DFT results

Task: estimate the HSE06 hybrid DFT result for the (10-1) face of Mn1 Na1 O4 Rb2 (space group P2_1/m, no. 11) (outermost layer Rb, subsurface O, from the bulk band edges).
Answer: E_vac − E_VBM 4.15 eV

Q: What does r2SCAN meta-GGA give for the (10-11) surface of CaMn2P2 (space group P-3m1) (ending in Mn over P, from the bulk band edges)?
A: The E_vac − E_VBM is 3.82 eV.

Q: What does r2SCAN meta-GGA give for the (010) face of As1 Be1 P1 Si1 (space group Cc, no. 9) (outermost layer SiAs, subsurface BeP, from the bulk band edges)?
A: The E_vac − E_VBM is 5.51 eV.

Task: estimate the HSE06 hybrid DFT result for the (11-1) face of monoclinic PrAl3(BO3)4 (outermost layer O, subsurface 2 O, from the bulk band edges) (remark: 4f levels left out).
Answer: E_vac − E_VBM 8.26 eV

Q: What does r2SCAN+rVV10 give for the (0001) face of Ca1 Mg2 Sb2 (space group P-3m1, no. 164) (outermost layer Mg, subsurface Sb, from the bulk band edges)?
A: The E_vac − E_VBM is 3.79 eV.

Task: estimate the r2SCAN+rVV10 result for the (101) face of ordered InAs0.5P0.5 (space group I-42d, no. 122) (outermost layer half a plane of As, subsurface In, from the bulk band edges).
Answer: E_vac − E_VBM 4.81 eV

Task: estimate the r2SCAN+U result for the (001) face of Co4 O8 Sr1 (space group C2/m, no. 12) (outermost layer half a plane of Sr, subsurface 4 O, from the bulk band edges).
Answer: E_vac − E_VBM 3.16 eV

Q: What does r2SCAN meta-GGA give for the (100) face of sillenite Bi12SiO20 (outermost layer 2 O, subsurface Bi2O2, from the bulk band edges)?
A: The E_vac − E_VBM is 5.94 eV.